Simulation summary

1. diamond-cubic Ge (Fd-3m), interstitial Ge, net spin 0 μB at charge +2 and 1 μB at charge +1: DD-r²SCAN (remark: one charge is never the lowest (negative U); such values missed their lab check) Franck–Condon relaxation energy in charge state +2 after a vertical transition from charge state +1 0.99 eV
2. cubic C (Fd-3m), (111) equi-biaxial tensile straining with free Poisson relaxation perpendicular to the plane: RPBE mean in-plane true stress σ<sub>∥</sub> (biaxial ε = 0.8%) 9.23 GPa, mean in-plane true stress σ<sub>∥</sub> (biaxial ε = 2%) 21.8 GPa, mean in-plane true stress σ<sub>∥</sub> (biaxial ε = 4%) 39.6 GPa, mean in-plane true stress σ<sub>∥</sub> (biaxial ε = 6%) 53.9 GPa, mean in-plane true stress σ<sub>∥</sub> (biaxial ε = 8%) 65.3 GPa, mean in-plane true stress σ<sub>∥</sub> (biaxial ε = 10%) 74.0 GPa
3. Si<sub>3</sub>H<sub>8</sub> adsorbate on (021)-oriented C49 TiSi<sub>2</sub> terminated by its Si plane (lattice constants a < c < b): optB88-vdW//rev-vdW-DF2 (remark: the same calculation in rev-vdW-DF2 missed its lab check on binding energies; an adsorbate has partly split) Gibbs adsorption energy within the harmonic approximation at 200 °C and 10 Pa 0.53 eV, Gibbs adsorption energy within the harmonic approximation at 300 °C and 10 Pa 0.82 eV, Gibbs adsorption energy within the harmonic approximation at 400 °C and 10 Pa 1.10 eV
4. adatom of aluminum on the Al–Ni-terminated (211) facet of NiAl in the CsCl structure, ideal bulk termination: DFT (PBEsol) (remark: the same calculation in r2SCAN missed its lab check on pure metals' adatoms) E<sub>m∥</sub>, migration barrier in the [01-1] direction 1.34 eV, activation energy Q for [01-1] diffusion, formation plus migration, at exact stoichiometry and 300 °C 1.56 eV, migration energy perpendicular to [01-1] 0.94 eV, Q<sub>⊥</sub> (E<sub>f</sub> + E<sub>m</sub>) for diffusion perpendicular to [01-1], stoichiometric crystal at 300 °C 1.16 eV
5. Si(100)-(2×1), with one H on each dimer atom, surface Si atom (bonded to 3 Si, and to Mg of the adsorbate; 0.1 Å above the adsorbate-free surface's top heavy atom) beside the adsorbed product of the step Si-H* + MgCp2 → Si-Mg(C5H5)* + CpH, coverage 0.85 per nm²: r²SCAN ΔSCF on r²SCAN+rVV10 geometries (remark: its lab check passed, but had no case like this; the product may have lower forms) silicon 2p3/2 ionisation energy referred to the adsorbate-free surface's vacuum level after calibration against a single measured line 103.57 eV, Si 2p3/2 binding energy shift relative to the substrate peak -0.28 eV, Si 2p3/2 initial-state shift vs. the substrate line -0.31 eV, final-state contribution to the Si 2p3/2 core-level shift relative to the substrate peak 0.03 eV
6. AlH(CH<sub>3</sub>)<sub>2</sub>Br* → AlH(CH<sub>3</sub>)<sub>2</sub>* + Br* on Al/Sc-terminated Al<sub>3</sub>Sc(111): harmonic transition-state theory on rev-vdW-DF2 (remark: this method missed its lab check on barriers; no saddle, as the path falls straight to the products) log₁₀ of the forward rate constant k<sub>f</sub> (s⁻¹) at 200 °C 11.9, log₁₀ of the forward rate constant k<sub>f</sub> (s⁻¹) at 300 °C 11.8, log₁₀ of the forward rate constant k<sub>f</sub> (s⁻¹) at 400 °C 11.8, log10(k<sub>rev</sub>/s⁻¹) at 300 °C, per site at unit coverages 9.9
7. the reaction SiHN(C(CH3)(NCH(CH3)2))(CH(CH3)2)* → iPr-amd* + SiH* on Ni-terminated δ-Ni2Si(100) (axes b < a < c), iPr-amd: N,N'-diisopropylacetamidinate: harmonic transition-state theory on rev-vdW-DF2 (remark: this method missed its lab check on barriers) log₁₀ of the forward rate constant k<sub>f</sub> (s⁻¹) at 200 °C 3.8, log₁₀ of the forward rate constant k<sub>f</sub> (s⁻¹) at 300 °C 5.4, log₁₀ of the forward rate constant k<sub>f</sub> (s⁻¹) at 400 °C 6.6, log10(k<sub>rev</sub>/s⁻¹) at 300 °C, per site at unit coverages 5.9
8. cubic Al (Fm-3m): PBEsol on rescaled r²SCAN geometries (remark: not checked against measurements) bulk ballistic conductance per unit area along [011] at room temperature 1.46 ×10¹⁵ S/m²